r2SCAN gives an In atom (with a share of the trapped electrons; neighbours O at 2.16, 2.19 and 2.21 Å; nearest metal Zn at 2.99 Å; 2.16 Å from the defect) at an O vacancy holding one H (charge -1; as H on metal; the missing O was bonded to 1 In, 1 Ga and 2 Zn; nearest metals Ga at 1.9 Å, Zn at 2.0 Å, In at 2.2 Å, Zn at 2.7 Å and Ga at 3.5 Å) in low-density a-InGaZnO4 model with ρ = 5.53 g·cm⁻³ (remark: not checked against measurements; a learned potential made the glass; it may ionize in a larger cell; metals trap two of the electrons, and in HSE06 such forms are almost never as stable as charge +1; without the cell's charged background, about 0.2 eV higher per unit of positive charge; with the core hole its sign may differ) an In 1s binding energy shift without final-state effects, relative to the In average in the defect-free film of -0.13 eV and an initial-state In 1s core-level shift (CLS) from the same atom's binding energy in the pristine structure of -0.19 eV.